| Formula | Symmetry | Case | experimental value | Functional | Remark | Result |
|---|---|---|---|---|---|---|
| Fr₂Se | - | (110)-oriented film, about 15 Å thick | - | HSE12 | - | E_vac − E_CBM 1.49 eV |
| Ga₅In₃Sb₈ | P3m1 | V_In⁰ (site 3 of 3), 48-atom cell | - | DFT-LDA | doubtful: the moment doesn't fit the electron count, so bands are partly filled on this k-mesh | total magnetization of the cell 0.534 μB; largest atomic spin magnetic moment 0.186 μB |
| Co₃Ga₂Mn | P4/mmm | - | - | DFT (PBEsol) | - | lattice constant a 2.845 Å; cell length c 8.414 Å; density 9.051 g/cc; average nearest-neighbor distance ⟨dNN⟩ 2.445 Å; average bond length from Mn to its 8 closest atoms 2.432 Å |
| MgCo3Al2 | P4/mmm | (110) surface, 6.1 Å film | - | DFT (r2SCAN) | doubtful: it includes the strain energy of another functional's geometry | γ_surf 1.99 J m⁻² |
| CaF₂ (calcium difluoride) | Fm3̄m | (311) slab, 11.4 Å film | bulk CaF2 (Fm-3m): band gap 12.6 eV | hybrid DFT (HSE06) | - | computed energy band gap 7.55 eV |
| Cu₃RuY₄ | P4/mmm | - | - | DFT-LDA | doubtful: it includes the strain energy of another functional's geometry | heat of formation -0.21 eV atom⁻¹ |
| Cl₅NiRb₂ | I4mm | - | - | r²SCAN+rVV10 | - | computed largest eigenvalue gap in the neighborhood of the Fermi level 0.835 eV; computed HOMO-LUMO gap 0.835 eV |
| CuTiO₃ (copper(II) titanate) | P1̄ | V_Ti⁰, 30-atom cell, from the pure elements | - | DFT (PBEsol) | doubtful | formation energy E_f 10.81 eV |
| Ag₉Cu₃Sn₄ | Pm | Hᵢ⁰, 32-atom cell, from the pure elements | - | PET-OMat-S (machine-learned potential) | - | formation energy E_f 0.59 eV |
| Al₃Zn₄ | P6₃/m | (0001) slab, 6.9 Å film | - | HSEsol | - | density of states within about 0.2 eV of the Fermi energy 0.411 states/eV per atom |
| MnSe (manganese monoselenide) | Amm2 | - | - | DFT (r2SCAN) | - | largest atomic spin magnetic moment 4.360 μB |
| BeCd₃Se₂Te₂ | Cmm2 | - | - | LAK | - | heat of formation -0.64 eV atom⁻¹ |
| Au₁₃Cu₂ | P1̄ | (110) slab, 7.9 Å film | - | MACE-MPA-0 (machine-learned potential) | - | γ_surf 0.89 J m⁻² |
| HfN₄Zr₃ | P6̄m2 | V_Zr⁰ (site 1 of 2), 32-atom cell | - | DFT (PBEsol) | - | density of states within about 0.4 eV of the Fermi energy 0.267 states/eV per atom |
| Al₂AuZr | - | (001)-oriented film, about 13 Å thick (on the ordered crystal's own axes), with In for the outermost Al | - | TM | - | E_vac − EF 4.10 eV |
| Cd₂Pb₄SnTe₇ | Cm | Sb_Pb (site 2 of 4), 1 in 12 | - | DFT (PBEsol) | - | lattice constant a 7.715 Å; unit-cell parameter b 4.439 Å; cell length c 25.50 Å; average of the 6 shortest interatomic distances from the doping site 3.094 Å; relative change in volume per atom -0.393 % |